Task: estimate the vdW-DF2 result for copper zinc titanium telluride (Cu2ZnTiTe4) (#39).
Answer: total magnetic moment per atom 0.02 μB/atom

Q: What does PBEsol give for cubic CaVO3 (#221) (remark: doubtful: the k-mesh, or the interpolation on it, may be too coarse)?
A: The total magnetic moment per atom is 0.05 μB/atom.

Task: estimate the PBEsol result for sodium scandium sulfide (NaScS2) (#166).
Answer: static ε_r 15.5

Q: What does PBEsol give for GeBr2 (#186)?
A: The theoretical E_gap is 2.04 eV.

Q: What does HSE06 give for HfAuGeSi (P4/nmm) (on the lattice of HfCuGeSi)?
A: The D(E) averaged from about 0.2 eV below to about 0.2 eV above E_F is 0.277 states/eV per atom.

Task: estimate the LDA result for Zr6CAs (#148).
Answer: theoretical E_gap 0.00 eV

Task: estimate the r²SCAN result for A15 Cr3Rh (Pm-3n) (-0.5% biaxial strain in the (001) plane).
Answer: average volume per atom 12.0 A^3/atom

Q: What does LDA give for C17H15NO4 (#1) (remark: doubtful)?
A: The direction-averaged hole mass m_h (harmonic mean) is 7.049 m_e.

Task: estimate the LDA result for hafnium tin carbide (Hf4SnC3) (#194) (remark: doubtful: it includes the strain energy of another functional's geometry).
Answer: enthalpy of formation -0.96 eV/atom

Q: What does HSE06+D3 give for CFN (#44) (remark: doubtful)?
A: The theoretical E_gap is 7.59 eV.

Q: What does BEEF-vdW give for ilmenite-type CaSnO3 (+2.25% shear strain between [1-100] and [11-20])?
A: The median optical transition energy is 8.767 eV.

Task: estimate the vdW-DF3-opt1 result for TiSiO4 (Cmmm) (on the lattice of GeSiO4).
Answer: theoretical E_gap 1.20 eV